Q: What does r2SCAN+rVV10 give for GaNaK2P2 in Ibam?
A: The RMS atomic displacement (Ga, a axis, 298 K) is 0.102 angstrom, the rms vibrational amplitude of Ga in the b direction at 298 K is 0.105 angstrom, the rms vibrational amplitude of gallium in the c direction at 298 K is 0.093 angstrom, the RMS atomic displacement (P, a axis, 298 K) is 0.107 angstrom, the rms vibrational amplitude of P in the b direction at 298 K is 0.114 angstrom and the rms vibrational amplitude of phosphorus in the c direction at 298 K is 0.098 angstrom.

Q: What does r2SCAN meta-GGA give for MnNb3S6 in P6322?
A: The lattice vibrational free energy at 50 K is 47 meV/atom, the lattice vibrational free energy at 100 K is 45 meV/atom, the lattice vibrational free energy at 200 K is 34 meV/atom, the lattice vibrational free energy at 298 K is 13 meV/atom, the lattice vibrational free energy at 600 K is -90 meV/atom and the lattice vibrational free energy at 1000 K is -285 meV/atom.

Task: estimate the r2SCAN + SOC result for ZnAg2SiTe4 in I-42m (remark: The undoped crystal's own electrons and holes change the coefficient by 10 μV/K or more up to 10¹⁸ per cm³ at 600 K and up to 10¹⁹ at 900 K, and the second set's often at heavier doping and lower temperature too. Those values, of which some even have their sign reversed, hang on the gap, and on giving electrons and holes the same relaxation time. r2SCAN usually makes a gap too narrow. HSE06 gives these bands a gap of 0.75 eV).
Answer: electrical conductivity per relaxation time σ/τ of the undoped material at 300 K 0.0011 ×10¹⁸ per Ω m s, electrical conductivity per relaxation time σ/τ of the undoped material at 600 K 0.084 ×10¹⁸ per Ω m s and electrical conductivity per relaxation time σ/τ of the undoped material at 900 K 0.54 ×10¹⁸ per Ω m s

Q: What does r2SCAN+rVV10 give for Ge3TeSe2 in P3m1 (at 300 K)?
A: The wavenumber below which vibrational modes carry 50% of the heat current is 56 cm-1 and the wavenumber below which vibrational modes carry 90% of the heat current is 122 cm-1.

Task: estimate the r2SCAN meta-GGA result for Ca2VO3(AsO4) in Cm (remark: signs depend on the cell's orientation).
Answer: ionic contribution to the electro-optic coefficient r11 -1.28 pm/V, ionic contribution to the electro-optic coefficient r13 0.82 pm/V, ionic contribution to the electro-optic coefficient r51 0.24 pm/V, ionic contribution to the electro-optic coefficient r62 0.62 pm/V, ionic contribution to the electro-optic coefficient r42 0.72 pm/V and ionic contribution to the electro-optic coefficient r23 0.63 pm/V

Q: What does r2SCAN meta-GGA give for BaZn3ScGaO7 in P63mc?
A: The E_f is -2.4 eV/atom.

Q: What does r2SCAN+rVV10 give for Ga2Se2S in I41md (at 300 K)?
A: The lattice contribution to the thermal conductivity along a within one grain of size 100 nm is 1.9 W/m-K, the κL along b in a single 100 nm grain is 1.9 W/m-K and the lattice thermal conductivity along the c axis within a single 100 nm grain is 1.2 W/m-K.

Task: estimate the r2SCAN meta-GGA result for BaCa2RhO5 in Immm.
Answer: E_f -2.5 eV/atom

Task: estimate the r2SCAN meta-GGA result for InNi4Tm in F-43m.
Answer: phonon energy at 50% accumulation of the 77 K electrical resistivity 15 meV

Task: estimate the r2SCAN meta-GGA result for yttrium formate in R3m (remark: signs depend on the cell's orientation).
Answer: piezoelectric stress coefficient e15 -0.15 C m⁻², piezoelectric stress coefficient e22 0.20 C m⁻², piezoelectric stress coefficient e31 -0.06 C m⁻² and piezoelectric stress coefficient e33 -0.35 C m⁻²

Task: estimate the r2SCAN meta-GGA result for AlBa2H7 in C2/c.
Answer: nearest-neighbour Al–H distance 1.73 angstrom and nearest-neighbour Ba–H distance 2.58 angstrom

Q: What does HSE06 + SOC give for electrons in the conduction band of beta-silver metavanadate in Cm?
A: The absolute Seebeck coefficient S(T = 900 K) at doping level N = 1e+18 cm⁻³ is -817 μV K⁻¹, the absolute Seebeck coefficient S(T = 900 K) at doping level N = 1e+19 cm⁻³ is -619 μV K⁻¹, the absolute Seebeck coefficient S(T = 900 K) at doping level N = 1e+20 cm⁻³ is -421 μV K⁻¹ and the absolute Seebeck coefficient S(T = 900 K) at doping level N = 1e+21 cm⁻³ is -224 μV K⁻¹.